Calculated properties

spinel-type K2Hg(CN)4
functional: SCAN
E_form: 0.00 eV per atom
expt.: formation enthalpy -0.0303 eV/atom